| compound | symmetry | case | functional | formation energy [eV] |
|---|---|---|---|---|
| Co-Pt-Ni-Al compound CoPtNi3Al3 | P4mm, tetragonal | neutral vacancy on the Co sublattice (VCo), relative to the pure elements, supercell of 32 atoms | r²SCAN | 1.16 |